harmonic transition-state theory on r2SCAN+rVV10//rev-vdW-DF2 gives surface decomposition of TiF4* to TiF3* + F* on the Al termination of Al3Ti(110) (remark: the same calculation in rev-vdW-DF2 missed its lab check on barriers; may include the slab's own magnetism) a log10 of the site-normalized backward rate constant in s⁻¹ at unit coverages, 300 °C of 9.6. harmonic transition-state theory on r2SCAN+rVV10//rev-vdW-DF2 gives the reaction Ti(NH2)(Cp)* + H* → Ti(NH2)* + CpH* on N/Ti-terminated TiN(100) (remark: the same calculation in rev-vdW-DF2 missed its lab check on barriers; only an estimate, as no saddle converged) a log10 of the site-normalized backward rate constant in s⁻¹ at unit coverages, 300 °C of 12.0. harmonic transition-state theory on r2SCAN+rVV10//rev-vdW-DF2 gives the reaction Co(CO)2(NO)* → Co(CO)(NO)* + CO* on Co(0001) (remark: the same calculation in rev-vdW-DF2 missed its lab check on barriers; a ligand is bound by another atom than usual) a log10 of the site-normalized backward rate constant in s⁻¹ at unit coverages, 300 °C of 7.7. harmonic transition-state theory on rev-vdW-DF2 predicts that the dissociation step c-CH(SiH3)CHCHCHCH(ad) → c-C5H5(ad) + SiH3(ad) on the Si-terminated (011) face of MnP-structured RhSi (axis convention b < a < c) (remark: this method missed its lab check on barriers; it probably has a faster way to split; only an estimate, as no saddle converged) has a log10 of the site-normalized backward rate constant in s⁻¹ at unit coverages, 300 °C of 5.7 and a log10 of the reactive sticking coefficient at 300 °C of 0.0. harmonic transition-state theory on r2SCAN+rVV10//rev-vdW-DF2 gives the reaction Al(CH3)2* + RhF6* → Al(CH3)2F* + RhF5* on Al/Rh-terminated RhAl(110) (remark: the same calculation in rev-vdW-DF2 missed its lab check on barriers; only an estimate, as no saddle converged) a log10 of the site-normalized backward rate constant in s⁻¹ at unit coverages, 300 °C of -25.4. harmonic transition-state theory on RPBE//rev-vdW-DF2 gives the reaction CH3NH2* → CH2NH2* + H* on Mo/N-terminated β-Mo2N(001) (remark: the program warned about an electronic state) a log10 of the site-normalized backward rate constant in s⁻¹ at unit coverages, 300 °C of 4.2. harmonic transition-state theory on RPBE//rev-vdW-DF2 gives the elementary step AlH(CH3)2* + TiI4* → AlH(CH3)2I* + TiI3* on the Al-terminated (110) surface of γ-TiAl (remark: an adsorbate has partly split; may include the slab's own magnetism; close to its periodic image, so may depend on the cell's size; only an estimate, as no saddle converged) a log10 of the site-normalized backward rate constant in s⁻¹ at unit coverages, 300 °C of 6.7. harmonic transition-state theory on RPBE//rev-vdW-DF2 gives the fragmentation of surface-bound Ti(CH2)Cl3 into surface-bound TiCl3 and CH2 on the Si-terminated (021) plane of C49-type TiSi2 (a shortest, b longest) (remark: the surface itself rearranges) a log10 of the site-normalized backward rate constant in s⁻¹ at unit coverages, 300 °C of 11.0.